DFT results

* amorphous InGaZnO4 of low density (5.24 g/cm³), O atom (of a hydroxyl; neighbours Ga at 1.88 Å (which has 4 O), In at 2.17 Å (5 O); H at 0.977 Å; 0.98 Å from the defect) at interstitial H (charge +1; as a hydroxyl; nearest metals Ga at 2.3 Å, Zn at 2.5 Å, In at 2.6 Å, Ga at 2.8 Å and Zn at 3.4 Å): LAK with a full core hole on r2SCAN geometries (remark: such values missed their lab check; a learned potential made the glass; includes a lasting rearrangement of the glass) shift in the O K-edge absorption threshold with respect to the same atom without the defect 2.06 eV, ΔE<sub>centroid</sub> (O K-edge XAS, relative to the same atom without the defect) 0.93 eV